Calculations on the gas-phase dissociation Rh(SiH3)(CO) → Rh(SiH3) + CO with ωB97M-V//ωB97X-D3(BJ) (remark: not checked against measurements) yield a bond dissociation energy at 0 K of 1.93 eV.
Calculations on an O atom (of a hydroxyl; neighbours Zn at 2.12 Å (which has 4 O), In at 2.19 Å (5 O), In at 2.20 Å (6 O); H at 0.982 Å; 0.98 Å from the defect) at interstitial H (charge +1; as a hydroxyl; nearest metals In at 2.5 Å, In at 2.6 Å, Zn at 2.8 Å, In at 3.1 Å and Ga at 3.3 Å) in non-crystalline In–Ga–Zn oxide with [In]:[Ga]:[Zn] = 10:1:1 with r²SCAN with half a core hole (remark: such values missed their lab check; a learned potential made the glass) yield a shift of the onset of the O K-edge absorption (relative to the same atom without the defect) of 2.52 eV and a shift of the centroid of the O K-edge absorption (relative to the same atom without the defect) of 1.38 eV.
With optB88-vdW//r²SCAN+rVV10, we obtain for the reaction [C4H7O]* + Ru(PhEt)(Et-chd) → [C4H7O]Ru(PhEt)* + Et-chd (Ru(PhEt)(Et-chd) = (1-ethyl-1,4-cyclohexadiene)(ethylbenzene)ruthenium) at a full inhibitor layer of butanal (bound by butanal → C4H7O* + ½ H2; 5.6 per nm²), less one molecule per cell, on clean TiN(100) (surface cell area 1.78 nm²) (remark: not checked against measurements; from a constrained structure, not a true saddle; the true top may be higher) a transition-state energy (relative to the separated reactants) of 1.88 eV and an activation barrier (from the adsorbed state) of 2.81 eV.
Calculations on a lone Ru atom on free-standing graphene with a single C vacancy, strained by +2% biaxially (adatom at its binding site) with r²SCAN+rVV10 (remark: this method missed its lab check) yield a distance from the sheet's mid-plane of 1.15 Å.